Computed values

| Formula | Space group | Method | Remark | Total magnetic moment per atom [Bohr magnetons per atom] |
|---|---|---|---|---|
| Mg2Pt2SbTe | P-4m2 | r²SCAN | - | 0.00 |
| Li2NaAs | Fm-3m | r2SCAN+rVV10 | - | 0.00 |
| GaZrSe3 | P-3m1 | r2SCAN+rVV10 | - | 0.00 |
| Sn2P2Se6 | R-3 | r²SCAN | - | 0.00 |
| Pb2CaSb2 | R-3m | r²SCAN | - | 0.00 |
| Sn8CuSrBa6O24 | Amm2 | r2SCANh | the magnetic order is undecided | 0.03 |
| Ti6Hf6Sc12C17 | P-3m1 | r²SCAN | the magnetic order is undecided | 0.04 |
| Nb2BiO6 | Pnma | r²SCAN | the magnetic order is undecided | 0.11 |
| Sc4ZnCuSr4Ba2LiO10Te4 | C222 | r²SCAN | - | 0.00 |
| K6Si2H5S4F | C2 | HSE | - | 0.00 |
| YMnWO6 | Pna21 | r²SCAN | the magnetic order is undecided | 0.44 |
| HgLi2 | P6/mmm | r²SCAN | - | 0.00 |
| Al8Re9Si10 | P4/nmm | r²SCAN | - | 0.00 |
| CoNiSiO4 | Imma | r2SCAN+U | - | 0.00 |
| Y11MnW12O48 | P2/m | r2SCAN+U | the magnetic order is undecided | 0.11 |
| Mo3VSn3SbO16 | Cmm2 | r²SCAN | - | 0.00 |
| NaBiO3 | R-3c | HSE | - | 0.00 |
| CoMn3V2Ti2 | R-3m | r²SCAN | - | 0.42 |
| Co3Pd | P4/nmm | r²SCAN | - | 1.48 |
| FeMnLi2O4 | Imma | r2SCAN+U | the magnetic order is undecided | 0.62 |
| Ti2TaO2N | P3121 | r²SCAN | - | 0.00 |
| Co2Mo3Si3 | Cmcm | r²SCAN | - | 0.18 |
| ordered Zn2Ge0.75Si0.25O4 | P-4 | r²SCAN | - | 0.00 |
| ordered Hf2.25Ti2.75Si3 | P-62m | r²SCAN | - | 0.01 |